DFT results

r²SCAN run on non-crystalline In–Ga–Zn oxide with [In]:[Ga]:[Zn] = 2:1:3, Zn atom (bonded to 4 O; 3.68 Å from the defect) at an O vacancy (charge 0; the missing O was bonded to 3 In and 1 Zn; nearest metals In at 2.2 Å, In at 2.3 Å, Zn at 2.4 Å, Zn at 3.2 Å and Zn at 3.2 Å) (remark: not checked against measurements; a learned potential made the glass; it may ionize in a larger cell; includes a lasting rearrangement of the glass; with the core hole its sign may differ) finished: initial-state Zn 1s core-level shift (CLS) from the mean Zn binding energy in the defect-free film = -0.45 eV, change in the atom's initial-state Zn 1s binding energy on introducing the defect = -0.53 eV
r²SCAN run on rock salt MgO, Hg substitutional on Mg, charge 0, atom: O with 5 Mg at 1.98 to 2.13 Å and 1 Hg at 2.28 Å, 2.3 Å from the defect finished: ground-state q_Bader(O) = -1.54 e, shift in the QTAIM atomic charge of O from its value in the defect-free crystal = 0.13 e
r2SCAN ΔSCF on r2SCAN+rVV10 geometries run on bare β-Ga2O3(010), surface O atom (bonded to 3 Ga; level with the adsorbate-free surface's top heavy atom) beside reacted Si2Cl6 (split into Cl4Si2 (on O) and 2 × Cl (on Ga)), coverage 0.73 per nm² (remark: its lab check passed, but had no case like this; the surface is metastable, as it has a lower form; other products may be lower) finished: O 1s BE (vs. E_vac of the adsorbate-free surface, one-point calibration to experiment) = 536.46 eV, O 1s chemical shift referenced to the substrate's own O 1s line = 0.12 eV, ΔBE_initial(O 1s) vs. substrate peak = 0.25 eV, final-state (screening) contribution to the O 1s binding energy shift from the substrate line = -0.13 eV
RPBE//r2SCAN+rVV10 run on diamond(100)(2×1) + 7.9 Cl/nm², adsorbed on the bare symmetric-dimer surface, removal of one surface atom as CCl4(g), 1.01 nm² supercell (remark: not checked against measurements; an upper bound; r2SCAN+rVV10's magnetism here may be an artefact) finished: minimum removal energy over the sites sampled, any ligands coming from the surface = 7.49 eV
r²SCAN run on polar orthorhombic (Pca21) HfO2 with Al on 3.12% of the cation sites, Y on 3.12% of the cation sites and compensating vacancies on 1.56% of the O sites, stress-free, one quasi-random Hf30AlYO63 cell, uniform polarization reversal with the polar and spacer layers swapping roles (remark: not checked against measurements) finished: E_reversed − E_initial (dopants fixed in place) = 20.7 meV per formula unit, half the switched polarization along c = 45.2 μC/cm²
r2SCAN-D4//ωB97X-D3(BJ) run on gas-phase dissociative electron attachment e⁻ + CoCp(NMe3) → CoCp⁻ + NMe3 (remark: not checked against measurements; a structure keeps a stray imaginary mode) finished: thermochemical threshold at 0 K = 0.58 eV
r2SCAN+rVV10 run on a shorted capacitor of polar (Pca21) Hf0.5Zr0.5O2 (111) between Rh(111) electrodes, 6 cation planes thick, ordered alloy, fcc Rh strained to fit the film, abrupt single-domain model, polarization counted from cubic fluorite, with 1 O removed for each outermost cation at its top interface, polarized away from the top interface, at the interface that the polarization points toward (remark: not checked against measurements) finished: d(outermost film cations–first electrode plane) = 2.71 angstrom, interface-plane rumpling on the electrode side = 0.17 angstrom, Bader charge per unit area of the electrode half nearer the interface = -1.20 e/nm², mean Bader charge on the outermost oxygen atoms of the film = -1.25 e, maximum O–cation rumpling at the film's termination (positive for O outward) = 0.76 angstrom
r²SCAN run on zinc-blende GaAs (F-43m), C on As's site next to Se on As's site, charge 0, Cs symmetry, local vibrational mode: the 2nd highest of 3 finished: fraction of the mode's kinetic energy localized on the defect's C atom = 0.94, kinetic energy fraction of the mode localized on the larger contributor of the 2 Ga neighbors at 2.06 Å from the defect C = 0.03, kinetic energy fraction of the mode localized on the smaller contributor of the 2 Ga neighbors at 2.06 Å from the defect C = 0.03, angle of the mode eigenvector to a ⟨110⟩ axis at the defect's carbon atom = 0 deg
r2SCAN ΔSCF on r2SCAN+rVV10 geometries run on bare TiN (100) substrate, surface Ti atom (bonded to 5 N, and to N of the adsorbate; 0.1 Å below the adsorbate-free surface's top heavy atom) beside intact adsorbed SiH3(NMe2), surface concentration Γ = 0.86 nm⁻² (remark: its lab check passed, but had no case like this; its calibration, in a metal, may not carry over) finished: E_B(Ti 2p3/2) (E_F = 0, calibrated to one experimental line) = 454.76 eV
r2SCAN on HSE06 geometries run on hexagonal BN, N vacancy defect complexed with an Al substitutional on B, at the measured lattice, charge 0, spin 1/2, about C2 symmetry, nucleus: N with 3 B at 1.45 Å, 3.13 Å from the atom with the most spin, mean of 2 alike finished: C_Q(¹⁴N) = -0.02 MHz, spin density integrated over the atom's Voronoi cell = 0.011 electrons
r2SCAN+rVV10//rev-vdW-DF2 run on SiH2I2 adsorbate on the NiSi(111) slab with mixed Ni–Si termination and a pre-existing I adlayer of 5.2 atoms/nm², supercell area of 1.16 nm² (remark: the same calculation in rev-vdW-DF2 missed its lab check on clean surfaces; it may split as it lands) finished: adsorption energy E_ads (negative = bound) = -0.46 eV
ωB97M-V//ωB97X-D3(BJ) run on pre-reaction complex of the gas-phase oxidative addition RuH2(PF3)3 + NH3 → RuH3(NH2)(PF3)3, total electron spin 0 (remark: not checked against measurements) finished: ΔH(298 K) relative to separated reactants = -136.0 kJ mol⁻¹
PBE0-D3(BJ)/SMD//B3LYP-D4 run on aqueous cleavage of the Si-H bond of SiH(NH2)2-H (a cluster model of hydrogen-rich nitride or polysilazane) by F⁻, microsolvated by 3 extra waters, 1 mol/L etchant, associative route, not the most favorable path found (remark: this method missed its lab check) finished: activation free energy at 25 °C (largest rise from the reactants or any earlier minimum) = 91.2 kJ mol⁻¹
PW6B95-D3(BJ)//ωB97X-D3(BJ) (ωB97X-V for some structures) run on gas-phase reaction Mo(MeCp)(CO)2(NO) + Si(NH2)4 → Mo(NHSi(NH2)3)(CO)2(NO) + MeCpH, second reactant: a molecular model of an amino group; surface modeled: silicon nitride; MeCpH: 1-methylcyclopentadiene (remark: not checked against measurements; the saddle lies below the separated products; another of the model's groups binds in the highest saddle, which may lie too low) finished: enthalpy barrier at 298 K with respect to the free reactants on the singlet potential energy surface = 101.5 kJ mol⁻¹
transition-state theory on PBEsol run on isolated Ir adatom on Pd(111) at an A step (square microfacet) (remark: the same calculation in r2SCAN+rVV10 missed its lab check on barriers; the adatom is metastable, as it's lower once it enters or rearranges the surface; functionals disagree on its spin; the prefactor is assumed, and may be tenfold off; only a scale, as the barrier is under 3 kT) finished: step-edge exchange rate per path for adatom descent at 25 °C = 1.8e+12 s⁻¹, step-edge exchange rate per path for adatom descent at 100 °C = 1.9e+12 s⁻¹, step-edge exchange rate per path for adatom descent at 250 °C = 2e+12 s⁻¹, step-edge exchange rate per path for adatom descent at 400 °C = 2e+12 s⁻¹
DD-PBE0 on HSE06 geometries run on zinc-blende SiGe (F-43m), Ni on Si's site, an ordered alloy, charge -2, spin 1, about C3v symmetry, nucleus: Ge with 1 Ni at 2.33 Å and 3 Si at 2.39 to 2.41 Å, 2.33 Å from the atom with the most spin, mean of 3 alike (remark: the isotropic part lacks core polarization) finished: isotropic component of the germanium-73 hyperfine tensor = -35.8 MHz, anisotropic ⁷³Ge hyperfine coupling constant b (A∥ = a + 2b) = -2.39 MHz